DFT results

| Formula | Space group | System | Functional | Remark | Result |
|---|---|---|---|---|---|
| AlOs | Pm-3m | Al-site vanadium | DFT (r2SCAN) | - | net Bader charge of vanadium 1.32 e; local magnetic moment on V 0 μB; Ω_rel 0.1 Å3; d_min(V-Os) 2.59 Å; d_min(V-Al) 3.00 Å |
| NNb2 | P-31m | vanadium diffusing by the vacancy mechanism, substitutional on the Nb site, paired with V_Nb | DFT (r2SCAN) | - | Bader charge on V at the saddle point 0.85 e; V magnetic moment at the saddle point 0 μB; defect relaxation volume in the saddle-point configuration -5.6 Å3; shortest V–N separation in the transition-state geometry 2.04 Å; shortest V–Nb separation in the transition-state geometry 2.55 Å |
| AlRh | Pm-3m | vanadium diffusing by the vacancy mechanism, substitutional on the Al site, paired with V_Al | DFT (r2SCAN) | - | Bader charge on V at the saddle point 1.16 e; V magnetic moment at the saddle point 1.86 μB; defect relaxation volume in the saddle-point configuration 2.7 Å3; shortest V–Rh separation in the transition-state geometry 2.35 Å |
| (101)-oriented α-cristobalite SiO2 with a single-silanol surface concentration of 4.9 × 10¹⁴ cm⁻² | - | V atom (in Cl3HOV; bonded to O and 3 Cl, and to O of the surface) of the adsorbed product of the step O-H* + VOCl3 → O-VCl3(OH)*, adsorbed at a surface density of 0.61 × 10¹⁴ per cm² | r2SCAN on r2SCAN+rVV10 geometries | the product may have lower forms; less sure, as electrons probably drifted into a level that the hole pulls down | Bader charge on core-ionised V, counting the hole's positive charge 1.79 e; number of electrons gained by the adsorbate on core-hole formation from Bader analysis, which overestimates the charge transfer 0.47 |
| CTa | Fm-3m | interstitial vanadium | DFT (r2SCAN) | - | net Bader charge of vanadium 1.04 e; local magnetic moment on V 0 μB; Ω_rel 20.4 Å3; d_min(V-C) 1.93 Å; d_min(V-Ta) 2.35 Å |